DFT results

## monoclinic ordered CdS0.25Te0.75 in Cm, monoclinic
DFT-r2SCAN results
atomic volume: 32.7 Å³ per atom